DFT results

- Sc2CF2, neutral F vacancy in a sheet, 35-atom cell, from the pure elements: LDA (remark: doubtful: it includes the strain energy of another functional's geometry) E_f 6.52 eV
- VNCl4 [P-1, No. 2], neutral N vacancy, 36-atom cell, from the pure elements: HSE06+D3(BJ) (remark: doubtful: it includes the strain energy of another functional's geometry) E_f -1.80 eV
- Y3Sc4InN8 [Cm, No. 8], neutral Sc-on-Y antisite defect (site 1 of 3), 32-atom cell, from the pure elements: optB86b-vdW (remark: doubtful: it includes the strain energy of another functional's geometry) E_f -0.36 eV
- ordered ZnSe0.5Te0.5 [P3m1, No. 156], neutral Te-on-Se antisite defect, 36-atom cell, from the pure elements: PBEsol E_f 0.47 eV
- RaHfS3 [Amm2, No. 38], neutral F at an interstitial site, 30-atom cell, from the pure elements: SCAN+rVV10 (remark: doubtful: it includes the strain energy of another functional's geometry) E_f -1.97 eV
- Ba2ZnGa4Ge3 [P-4m2, No. 115], neutral Zn-on-Ge antisite defect (4-fold site), 30-atom cell, from the pure elements: r2SCAN E_f -0.14 eV
- W3MoSSe7 [Pm, No. 6], neutral W vacancy (site 2 of 3), 24-atom cell, from the pure elements: SevenNet-0 (machine-learned potential) (remark: doubtful: it includes the strain energy of another functional's geometry) E_f 3.59 eV
- Sc10Ga3Sb3 [P-62m, No. 189], neutral native Sb interstitial, 32-atom cell, from the pure elements: PBEsol E_f -0.98 eV
- Ga3P2As [Pmn21, No. 31], neutral Ga vacancy (next to 3 As and 1 P), 24-atom cell, from the pure elements: LDA (remark: doubtful: it includes the strain energy of another functional's geometry) E_f 3.68 eV
- BiSbTe [Pnma, No. 62], neutral Sb vacancy, 24-atom cell, from the pure elements: PET-OMat-S (machine-learned potential) E_f 0.87 eV
- In2AsSb [Pm], neutral In vacancy (site 6 of 6), 24-atom cell, from the pure elements: TM (remark: doubtful: it includes the strain energy of another functional's geometry) E_f 2.73 eV
- Ti5Co3 [P63/mcm, No. 193], neutral native Ti interstitial, 32-atom cell, Co-rich: MACE-MPA-0 (machine-learned potential) E_f 2.44 eV
- TaPt6Ga [P4/mmm, No. 123], neutral Ta-on-Ga antisite defect, 32-atom cell, from the pure elements: PET-OMat-S (machine-learned potential) E_f -0.20 eV
- SnSTe [I41md, No. 109], neutral S-on-Sn antisite defect, 24-atom cell, from the pure elements: PBEsol (remark: doubtful: this method may have relaxed the cell to another structure than the given one) E_f 1.63 eV
- YScAs2O8 [I-4m2, No. 119], neutral H at an interstitial site, 36-atom cell, from the pure elements: HSE06 (remark: doubtful: it includes the strain energy of another functional's geometry) E_f 1.39 eV
- ordered GaP0.5Sb0.5 [P1, No. 1], neutral Ga-on-Sb antisite defect (site 1 of 2), 32-atom cell, from the pure elements: PBEsol E_f 1.11 eV
- Mg3Y3PtCuAl [P3], neutral Pt-on-Mg antisite, 27-atom cell, from the pure elements: HSE06 (remark: doubtful: it includes the strain energy of another functional's geometry) E_f -1.43 eV
- LaPd6Te2 [Cm, No. 8], neutral Pd-on-Te antisite defect (5-fold site), 36-atom cell, from the pure elements: r²SCAN+SOC (remark: doubtful: it includes the strain energy of another functional's geometry) E_f 2.36 eV
- Ti3TaC [C2/m], neutral Ti vacancy (13-fold site), 30-atom cell, from the pure elements: SevenNet-0 (machine-learned potential) E_f 3.00 eV
- AlSbSe4 [C2/m, No. 12], neutral Sb vacancy, 36-atom cell, from the pure elements: SevenNet-0 (machine-learned potential) (remark: doubtful: it includes the strain energy of another functional's geometry) E_f 2.01 eV
- MgCd2HgSe4 [Pmm2], neutral Hg vacancy, 32-atom cell, from the pure elements: HSE06 (remark: doubtful: it includes the strain energy of another functional's geometry) E_f 3.66 eV
- Au4Cu3In [C2/m, No. 12], neutral Au-on-In antisite defect, 32-atom cell, from the pure elements: HSE06 (remark: doubtful: it includes the strain energy of another functional's geometry) E_f 0.58 eV
- SrPd2InSi [P4/nmm], neutral Sr vacancy, 30-atom cell, from the pure elements: HSE06 (remark: doubtful: it includes the strain energy of another functional's geometry) E_f 3.26 eV
- Mg2Hg4Se3Te3 [P1], neutral Hg vacancy (site 3 of 4), 36-atom cell, from the pure elements: PBEsol (remark: doubtful) E_f 1.75 eV
- Mg3Y3CuGe2 [P-62m], neutral Cu-on-Y antisite, 27-atom cell, from the pure elements: HSE06 (remark: doubtful: it includes the strain energy of another functional's geometry) E_f 2.73 eV
- HgAl2Po4 [I-4], neutral Hg vacancy, 35-atom cell, from the pure elements: HSE06 (remark: doubtful: it includes the strain energy of another functional's geometry) E_f 1.71 eV
- ScGe2TaO8 [I-4m2, No. 119], neutral H at an interstitial site, 24-atom cell, from the pure elements: r2SCAN E_f 1.88 eV
- Gd6BiO12 [R-3], neutral O vacancy (next to 1 Bi), 38-atom cell, from the pure elements: PBEsol E_f 1.21 eV
- Pt3Ag4 [R3], neutral N interstitial, 28-atom cell, Ag-rich: r²SCAN+SOC (remark: doubtful: it includes the strain energy of another functional's geometry) E_f 2.35 eV
- Mg7ZnO8 [Cm], neutral O vacancy (site 2 of 8), 32-atom cell, from the pure elements: BEEF-vdW E_f 5.57 eV
- Al3B2N5 [R3m, No. 160], neutral N vacancy (site 5 of 5), 40-atom cell, from the pure elements: rMS-RPBEl (remark: doubtful: it includes the strain energy of another functional's geometry) E_f 4.74 eV
- Ta3Mo5 [Cmmm, No. 65], neutral Mo-on-Ta antisite defect (site 1 of 2), 32-atom cell, Mo-rich: PET-OMat-S (machine-learned potential) E_f -0.14 eV